DFT results

According to PET-OMAD-S (machine-learned potential), a two-dimensional crystal of In2SeS (remark: doubtful: the cell and its end members may not have kept one structure) has an E_mix (reference: InSe and InS sheets of the same type) of 1.489 meV atom⁻¹.
At the rSCAN level, a two-dimensional crystal of In4SeS3 (remark: doubtful: it includes the strain energy of another functional's geometry) shows an E_mix (reference: InSe and InS sheets of the same type) of 2.588 meV atom⁻¹.